Crystal; Symmetry; Case; Method; D(E) averaged from about 0.4 eV below to about 0.4 eV above E_F [states/eV per atom]
orthorhombic Hf₃P₂ (hafnium phosphide); Pnma; Nb replacing Hf (site 1 of 3), substituted fraction x = 1/24; r²SCAN; 0.424